Computed values

r2SCAN predicts that Sc2NiSb2 in Pn-3m has a volume per atom of 21.9 A^3/atom.